DFT results

r²SCAN+rVV10 run on Cd(OH)Cl (cadmium hydroxychloride) in P63mc, #186 finished: elastic shear modulus = 19 GPa, tensile modulus = 50 GPa
r²SCAN run on Ba2BrP in R-3m, #166 finished: elastic shear modulus = 17 GPa, tensile modulus = 42 GPa
r²SCAN run on Sr3Rh4Sn4 in I-43m finished: elastic shear modulus = 32 GPa, tensile modulus = 86 GPa
GGA-PBEsol run on N3YZr2 in I4/mmm, #139 finished: elastic shear modulus = 161 GPa, tensile modulus = 392 GPa
r²SCAN+rVV10 run on N2Nb3 in R-3c, #167 finished: elastic shear modulus = 133 GPa, tensile modulus = 345 GPa
r²SCAN+rVV10 run on AuCu3-type PrSn3 finished: elastic shear modulus = 25 GPa, tensile modulus = 66 GPa
r²SCAN run on Co2Se3Sn3 in R-3, #148 finished: elastic shear modulus = 61 GPa, tensile modulus = 150 GPa
r²SCAN run on Zr2Mn3Ni in P63/mmc finished: elastic shear modulus = 77 GPa, tensile modulus = 187 GPa
r²SCAN run on AlB6O18Sr6Y in R-3, #148 finished: elastic shear modulus = 50 GPa, tensile modulus = 128 GPa
r²SCAN run on NbTa4W4 in I4/mmm, #139 finished: elastic shear modulus = 69 GPa, tensile modulus = 189 GPa
r²SCAN+rVV10 run on Ge4Hf3Sc2 in Pnma, #62 finished: elastic shear modulus = 64 GPa, tensile modulus = 163 GPa
r²SCAN run on NbO6TeTl in Ima2, #46 finished: elastic shear modulus = 74 GPa, tensile modulus = 181 GPa